Computed values

- Tl2U3SbO12 (space group C2/m): HSE06 calculated energy band gap 2.91 eV
- BaAg3Ga2 (space group P6/mmm): r2SCAN ρλ product along the least favorable axis 16.4 ×10⁻¹⁶ Ω m²
- CsFeRuAs2 (space group I-4m2): HSE06 calculated energy band gap 0.00 eV
- CaPdPtGa5 (space group Imm2): r2SCAN bare plasma frequency ω_pl 5.14 eV, RMS Fermi velocity 8.58 ×10⁵ m/s, λ × ρ_0 16.8 ×10⁻¹⁶ Ω m², minimum plasma energy ħω_p 4.54 eV, maximum plasma frequency 5.66 eV, best-axis ρλ 14.1 ×10⁻¹⁶ Ω m²
- CuPt2F12 (space group P-1): r2SCAN+U+rVV10 per-atom electron population of the occupied Cu(3d) states 9.0, occupied Cu 3d band center relative to the Fermi level -3.82 eV, per-atom electron population of the occupied Pt(5d) states 7.1, occupied Pt 5d band center relative to the Fermi level -4.40 eV, per-atom electron population of the occupied F(2p) states 5.5, occupied F 2p band center relative to the Fermi level -3.54 eV
- Sr2Zn3AlGe4 (space group P-4m2): r2SCAN Sr 4d contribution to N(E_F) in states per eV per Sr atom 0.11, Zn 3d contribution to N(E_F) in states per eV per Zn atom 0.007, Al 3p contribution to N(E_F) in states per eV per Al atom 0.12, Ge 4s contribution to N(E_F) in states per eV per Ge atom 0.035, Ge 4p contribution to N(E_F) in states per eV per Ge atom 0.18
- Zr2SeS2 (space group C2/c): r2SCAN CIELAB lightness L* 57, CIE a* 5, b* 3, CIELAB chroma C* 6
- Sr2PtAl (space group Amm2): r2SCAN per-atom electron population of the occupied Pt(5d) states 9.4, occupied Pt 5d band center relative to the Fermi level -3.21 eV, per-atom electron population of the occupied Al(3p) states 2.8, occupied Al 3p band center relative to the Fermi level -2.00 eV
- NbS2 (space group P-6m2): HSE06 calculated energy band gap 0.00 eV; vs observed: NbS2 (phase not stated): band gap = 0 eV (a metal, no gap)
- Co2FeF8 (space group Fmm2): r2SCAN+U nearest-neighbour Co–F distance 1.87 Å, nearest-neighbour Fe–F distance 1.88 Å
- SrAuZn2In (space group I4mm): r2SCAN 400–700 nm absorption cross section per volume of a sphere in water in the small-particle limit 21 μm²/μm³, 700–1350 nm absorption cross section per volume of a sphere in water in the small-particle limit 4.5 μm²/μm³
- YAlSe3 (space group Cm): r2SCAN+rVV10 CBM effective mass 0.74 m₀
- Pd6ZnAl3 (space group P2_1/m): r2SCAN mean net atomic charge of Pd from Bader analysis -0.99 e, mean net atomic charge of Zn from Bader analysis 0.45 e, mean net atomic charge of Al from Bader analysis 1.83 e
- Cs2GaVF6 (space group R-3m): r2SCAN+U magnetic moment per atom 0.20 μB per atom
- CsPaSb2 (space group R-3m): r2SCAN+rVV10 normalized first moment of the occupied Sb 5s projected density of states about the VBM -7.97 eV, per-atom electron population of the occupied Sb(5p) states 3.7, normalized first moment of the occupied Sb 5p projected density of states about the VBM -1.18 eV
- BaSrCu3CmO7 (space group Pmm2): r2SCAN net magnetic moment 0.00 μB per formula unit
- K2NbBr6 (space group I4/mmm): r2SCAN+rVV10 calculated energy band gap 0.17 eV
- Y5PtBi2 (space group Pnma): r2SCAN+rVV10 net spin magnetic moment including spin–orbit interaction 1.17 μB per formula unit
- Sc2ZnIn2 (space group Amm2): r2SCAN interband ε_2 averaged over 800–2500 nm 26
- Nb2RhAu (space group P4/mmm): r2SCAN heat of formation -0.32 eV per atom
- LaCu2GaSi (space group I4mm): r2SCAN mean net atomic charge of La from Bader analysis 1.52 e, mean net atomic charge of Cu from Bader analysis -0.35 e, mean net atomic charge of Ga from Bader analysis -0.29 e, mean net atomic charge of Si from Bader analysis -0.52 e
- C8H14AgNO5S (space group P-1): r2SCAN+rVV10 V_zz(S) -1.01 ×10²¹ V/m², η_Q(S) 0.36, magnitude of the S quadrupole coupling constant 1.69 MHz, highest S NQR frequency 0.865 MHz
- NH4Co(HCO2)Cl2 (space group C2/c): r2SCAN+U+rVV10 effective electron mass in the b direction 18 m₀, electron effective mass along an axis tilted 4 degrees from [10−1] 28 m₀
- IrPd2Zn3Ga3 (space group P-62m): r2SCAN G 40.1 GPa, Young's modulus 110 GPa, Poisson's coefficient ν 0.37, mass density 10.1 g/cm3, K 129 GPa, A^U 0.39
- Rb2MnGeS4 (space group Fddd): r2SCAN+rVV10 convex hull distance ΔE_hull 48 meV per atom, cohesion energy 3.76 eV per atom, mass density 3.12 g/cm3
- TiTaSi2Sb2 (space group P4mm): r2SCAN per-atom electron population of the occupied Sb(5s) states 1.6, occupied Sb 5s band center relative to the Fermi level -9.61 eV, per-atom electron population of the occupied Sb(5p) states 3.4, occupied Sb 5p band center relative to the Fermi level -3.44 eV
- La2Pt4Ge3Bi (space group P-4m2): r2SCAN 400–700 nm absorption cross section per volume of a sphere in water in the small-particle limit 21 μm²/μm³, 700–1350 nm absorption cross section per volume of a sphere in water in the small-particle limit 6.4 μm²/μm³
- RbLa2AgTe4 (space group Cmcm): r2SCAN+rVV10 normalized first moment of the occupied La 4f projected density of states about the VBM -1.01 eV, per-atom electron population of the occupied Te(5s) states 1.7, normalized first moment of the occupied Te 5s projected density of states about the VBM -10.18 eV, per-atom electron population of the occupied Te(5p) states 4.7, normalized first moment of the occupied Te 5p projected density of states about the VBM -1.69 eV
- MgFeTi(PO4)3 (space group R3c): r2SCAN+U per-atom electron population of the occupied O(2p) states 5.1, normalized first moment of the occupied O 2p projected density of states about the VBM -3.03 eV
- Pr5Co19B6 (space group P6/mmm): r2SCAN total magnetic moment μ_tot excluding 4f electrons 18.81 μB per formula unit, magnetization excluding 4f moments 0.58 T, spin polarization P at E_F (%, excl. 4f moments) -45
- SrMgZn10 (space group Pmmm): r2SCAN imaginary part of the interband dielectric function at 0.5 eV 135, imaginary part of the interband dielectric function at 0.75 eV 60, imaginary part of the interband dielectric function at 1 eV 36, imaginary part of the interband dielectric function at 1.25 eV 31, imaginary part of the interband dielectric function at 1.5 eV 31, imaginary part of the interband dielectric function at 2 eV 25
- Y2RhIrAl4 (space group Amm2): r2SCAN per-atom electron population of the occupied Al(3p) states 2.2, occupied Al 3p band center relative to the Fermi level -2.97 eV